Q: What does r²SCAN+rVV10 give for ZnGa2I4 (space group P2_1)?
A: The E_f is -0.43 eV/atom.

Q: What does r²SCAN+rVV10 give for UMoO4F4 (space group P321)?
A: The E_f is -2.92 eV/atom.

Q: What does r2SCAN meta-GGA give for cadmium(II) sulfate (space group P6_222)?
A: The E_f is -1.51 eV/atom.
In experiments on CdSO4 (orthorhombic, Pmn21), the formation enthalpy is -933 kJ/mol (298 K).

Q: What does r2SCAN meta-GGA give for body-centered cubic zirconium (spin-paired calculation)?
A: The E_f is 0.13 eV/atom.